Crystal & Case & Theory & Remark & Distance from Ag to its nearest neighbor [Å] \\
\hline
excess Ag atom dissolved in OSG (SiCOH) with 1 methyl : 3 Si & charge +2 e, most stable site in each amorphous cell, cell-averaged & r2SCAN & this method missed its lab check; the glass is a bond-switching model & 2.22 \\
an extra Ag atom in fluorosilicate glass (SiOF) with 7% F & charge 0, mean over cells' lowest sites & r2SCAN & this method missed its lab check; the glass is a bond-switching model & 3.09 \\